{"compound": "α-Al2O3", "space_group": "R-3c", "system": "Mg on Al's site next to a vacancy of Al, charge -1, spin 1/2, about C1 symmetry, nucleus: Al with 6 O at 1.85 to 1.96 Å, 3.98 Å from the atom with the most spin", "method": "HSE06 hybrid DFT", "remark": "the ground state is unsure; the isotropic part lacks core polarization", "²⁷Al Fermi contact coupling A_iso [MHz]": 5.35, "²⁷Al anisotropic hyperfine constant b (A∥ = a + 2b) [MHz]": 1.93}
{"compound": "AlN", "system": "Ge_N, charge +1, spin 1, about Cs symmetry, nucleus: Al with 3 N at 1.86 to 1.88 Å and 1 Ge at 2.28 Å, 2.28 Å from the atom with the most spin", "method": "PBEsol on HSE06 geometries", "remark": "the isotropic part lacks core polarization", "²⁷Al Fermi contact coupling A_iso [MHz]": 2.75, "²⁷Al anisotropic hyperfine constant b (A∥ = a + 2b) [MHz]": 3.31}